Simulation summary

| compound | symmetry | case | theory | remark | result |
|---|---|---|---|---|---|
| Hf2TiN3 | P-3m1 | - | PET-MAD-S 1.6 (machine-learned potential) | - | volume per atom 11 Å3/atom |
| spinel ZnSc2S4 | - | - | DFT (r2SCAN) | - | effective mass of electrons 0.30 m_e |
| NiAl4(10-11) surface | R-3m | 4.9 Å film | DFT-PBE | - | surface energy γ 1.1 J/m2 |
| Pd3Li(111) surface | Pm-3m | 9.0 Å film | DFT (LDA) | doubtful: it includes the strain energy of another functional's geometry | surface energy γ 1.6 J/m2 |